Calculations on AgNi (P3m1) (on the lattice of AgCu) with PBEsol yield a mean distance to the nearest neighbour of 2.558 Å and a mean distance from the Ni site to its 12 nearest neighbours of 2.650 Å.
Calculations on MnFeNi6 (P4/mmm) (-3% biaxial strain in the (001) plane, other dimensions held) with PBEsol yield a mean distance to the nearest neighbour of 2.400 Å, a shortest distance from Ni to its first shell of neighbours of 2.400 Å and a longest distance from Ni to its first shell of neighbours of 2.454 Å.
Calculations on CrMoN2 (P3m1) (+0.75% shear deformation between [11-20] and [0001]) with PBE (remark: doubtful) yield a mean distance to the nearest neighbour of 2.080 Å, a shortest distance from N to its first shell of neighbours of 2.036 Å and a longest distance from N to its first shell of neighbours of 2.220 Å.
Calculations on Ga5Sb4Bi (I-4m2) (on the lattice of In5Sb4Bi) with PBE yield a mean distance to the nearest neighbour of 2.885 Å and a mean distance from the Ga site to its 4 nearest neighbours of 2.892 Å.
With PBEsol, we obtain for LaZn2 (P6/mmm) (+2.25% shear deformation between [1-100] and [0001]) a mean distance to the nearest neighbour of 2.822 Å, a shortest distance from La to its first shell of neighbours of 3.153 Å and a longest distance from La to its first shell of neighbours of 3.507 Å.
With PBE, we obtain for MoNiP (P-62m) (on the lattice of MnNiP) a mean distance to the nearest neighbour of 2.307 Å and a mean distance from the Mo site to its 11 nearest neighbours of 2.592 Å.
With PBEsol, we obtain for a two-dimensional (2D) nanosheet of TaWSe4 a mean distance to the nearest neighbour of 2.542 Å, a height between the outermost atoms of 3.385 Å, a lattice constant a of 3.354 Å, a lattice constant b of 5.813 Å and a mean distance from the Se site to its 3 nearest neighbours of 2.555 Å.
With LDA, we obtain for MoWO5 (Amm2) (with the lattice vectors of HfWO5) a mean distance to the nearest neighbour of 1.925 Å and a mean distance from the Mo site to its 6 nearest neighbours of 2.002 Å.
Calculations on BaSrMo2O6 (P4/mmm) (+2% (110) biaxial strain, out-of-plane dimension fixed) with PBEsol yield a mean distance to the nearest neighbour of 2.176 Å, a shortest distance from O to its first shell of neighbours of 1.998 Å and a longest distance from O to its first shell of neighbours of 2.067 Å.
Calculations on CsICl2 (R-3m) (+3% shear deformation between [0001] and [1-100]) with PBEsol yield a mean distance to the nearest neighbour of 2.807 Å, a shortest distance from Cl to its first shell of neighbours of 2.540 Å and a longest distance from Cl to its first shell of neighbours of 2.540 Å.
Calculations on TaSe2 (P63/mmc) (with the lattice vectors of TaS2) with PBE+D3(BJ) yield a mean distance to the nearest neighbour of 2.554 Å and a mean distance from the Se site to its 3 nearest neighbours of 2.554 Å.
Calculations on ZnSn3O4 (P4mm) (on the lattice of CdSn3O4) with PBE+D3(BJ) yield a mean distance to the nearest neighbour of 2.170 Å and a mean distance from the Zn site to its 4 nearest neighbours of 2.019 Å.
Calculations on Li3Cu (Pm-3m) (on the lattice of Au3Cu) with PBE yield a mean distance to the nearest neighbour of 2.858 Å and a mean distance from the Li site to its 12 nearest neighbours of 2.858 Å.
Calculations on TiGe (R-3m) (with the lattice vectors of PbGe) with rev-vdW-DF2 yield a mean distance to the nearest neighbour of 2.801 Å and a mean distance from the Ti site to its first shell of neighbours of 2.786 Å.
With PBEsol, we obtain for PtNi3GeSi3 (Pm) (uniaxial [010] strain of +2.4%, laterally clamped) a mean distance to the nearest neighbour of 2.329 Å, a shortest distance from Pt to its first shell of neighbours of 2.372 Å and a longest distance from Pt to its first shell of neighbours of 2.786 Å.
Calculations on cubic perovskite BaTiO3 (uniaxial [111] strain of +3%, laterally clamped) with PBEsol yield a mean distance to the nearest neighbour of 2.167 Å, a shortest distance from O to its first shell of neighbours of 2.006 Å and a longest distance from O to its first shell of neighbours of 2.006 Å.
With PBEsol, we obtain for ZrWO5 (Pmn21) (+3.6% (010) biaxial strain, out-of-plane dimension fixed) a mean distance to the nearest neighbour of 1.916 Å, a shortest distance from O to its first shell of neighbours of 1.778 Å and a longest distance from O to its first shell of neighbours of 2.114 Å.
With LDA, we obtain for InScZnO4 (R3m) (+2% biaxial strain in the (0001) plane, other dimensions held) a mean distance to the nearest neighbour of 2.035 Å, a shortest distance from Sc to its first shell of neighbours of 1.985 Å and a longest distance from Sc to its first shell of neighbours of 2.120 Å.
With PBE, we obtain for Rb2NiTe2 (Immm) (uniaxial [010] strain of +2%, laterally clamped) a mean distance to the nearest neighbour of 3.019 Å, a shortest distance from Rb to its first shell of neighbours of 3.699 Å and a longest distance from Rb to its first shell of neighbours of 4.750 Å.
Calculations on Ti2PdNiSi4 (Pm) (+4.5% shear deformation between [010] and [001]) with PBEsol yield a mean distance to the nearest neighbour of 2.359 Å, a shortest distance from Si to its first shell of neighbours of 2.269 Å and a longest distance from Si to its first shell of neighbours of 3.039 Å.
Calculations on LiCrS2 (P-3m1) (with the lattice vectors of LiTiS2) with PBEsol yield a mean distance to the nearest neighbour of 2.433 Å and a mean distance from the Cr site to its 6 nearest neighbours of 2.375 Å.
Calculations on MoGe (P213) (with the lattice vectors of RuGe) with PBEsol yield a mean distance to the nearest neighbour of 2.441 Å and a mean distance from the Mo site to its 13 nearest neighbours of 2.763 Å.
With PBEsol, we obtain for HfSn3O8 (Cm) (with the lattice vectors of HfTi3O8) a mean distance to the nearest neighbour of 1.926 Å and a mean distance from the Sn site to its first shell of neighbours of 1.984 Å.
Calculations on Na2Hg2CTe (P-6m2) (with the lattice vectors of Na2Hg2CSe) with LDA yield a mean distance to the nearest neighbour of 2.627 Å and a mean distance from the Te site to its 3 nearest neighbours of 2.489 Å.